Computed values

Compound & Space group & System & Functional & Remark & Result \\
\hline
phenacite-type Ge3N4 & - & biaxially strained by -0.5% in the (0001) plane & HSE06 & - & calculated bandgap 3.35 eV \\
ScTaO4 & Cmc21 & - & PBE & doubtful: it includes the strain energy of another functional's geometry & formation enthalpy -3.15 eV per atom \\